DFT results

With r2SCAN, we obtain for Mn6Co5Ge (Cmmm) an energy given off on taking up N2 of 2.01 eV per molecule and a mass that the first step takes up as N2 of 4.7 %. Calculations on TaRu3 (P-6m2) with r2SCAN yield an energy given off on taking up N2 of 3.30 eV per molecule and a mass that the first step takes up as N2 of 2.9 %. With r2SCAN, we obtain for Sc4Ru7Ge6 (Im-3m) an energy given off on taking up N2 of 4.72 eV per molecule and a mass that the first step takes up as N2 of 2.6 %. Calculations on Mg3Ru2 (P4_132) with r2SCAN yield an energy given off on taking up N2 of 3.92 eV per molecule and a mass that the first step takes up as N2 of 10.2 %. Calculations on YNi2Ga (P6_3/mmc) with r2SCAN yield an energy given off on taking up N2 of 6.19 eV per molecule and a mass that the first step takes up as N2 of 2.0 %. With r2SCAN, we obtain for MgMnGe (P4/nmm) an energy given off on taking up N2 of 2.82 eV per molecule and a mass that the first step takes up as N2 of 6.1 %. With r2SCAN, we obtain for La3Ni4Ga4 (I-43m) an energy given off on taking up N2 of 4.52 eV per molecule and a mass that the first step takes up as N2 of 1.1 %. With r2SCAN, we obtain for CaRu2Ga3 (Cmcm) an energy given off on taking up N2 of 3.13 eV per molecule and a mass that the first step takes up as N2 of 0.9 %. With r2SCAN, we obtain for TaNbTc2 (Fm-3m) an energy given off on taking up N2 of 3.66 eV per molecule and a mass that the first step takes up as N2 of 3.0 %. Calculations on B20 MnSi (P213) with r2SCAN yield an energy given off on taking up N2 of 4.27 eV per molecule and a mass that the first step takes up as N2 of 9.0 %. With r2SCAN, we obtain for Ni3P-type Ta3Ge an energy given off on taking up N2 of 5.61 eV per molecule and a mass that the first step takes up as N2 of 1.5 %. With r2SCAN, we obtain for Mn6Co5Ga (Cmmm) an energy given off on taking up N2 of 2.01 eV per molecule and a mass that the first step takes up as N2 of 5.1 %. With r2SCAN, we obtain for Mn2CoGe (Imm2) an energy given off on taking up N2 of 2.53 eV per molecule and a mass that the first step takes up as N2 of 2.9 %. Calculations on HfTaB2 (Amm2) with r2SCAN yield an energy given off on taking up N2 of 8.35 eV per molecule and a mass that the first step takes up as N2 of 0.7 %.